According to LDA, polar orthorhombic (Pca21) Hf0.5Zr0.5O2 with Nd on 12.5% of the cation sites and compensating vacancies on 3.12% of the O sites (stress-free, one quasi-random Hf14Zr14Nd4O62 cell) (remark: not checked against measurements) has a B_VRH of 215 GPa and a VRH shear modulus of 88 GPa.

According to LDA, polar orthorhombic (Pca21) HfO2 with Y on 12.5% of the cation sites and compensating vacancies on 3.12% of the O sites (stress-free, one quasi-random Hf28Y4O62 cell) (remark: not checked against measurements) has a B_VRH of 223 GPa and a VRH shear modulus of 93 GPa.

According to r²SCAN, polar orthorhombic (Pca21) HfO2 with La on 6.25% of the cation sites and Mo on 3.12% of the cation sites (stress-free, one quasi-random Hf29La2MoO64 cell) (remark: not checked against measurements) has a B_VRH of 183 GPa and a VRH shear modulus of 101 GPa.

According to GGA-PBEsol, polar orthorhombic (Pca21) Hf0.5Zr0.5O2 with Al on 6.25% of the cation sites, Gd on 6.25% of the cation sites and compensating vacancies on 3.12% of the O sites (stress-free, one quasi-random Hf14Zr14Al2Gd2O62 cell) (remark: not checked against measurements; uncertain, as one strain is very soft) has a B_VRH of 195 GPa and a VRH shear modulus of 78 GPa.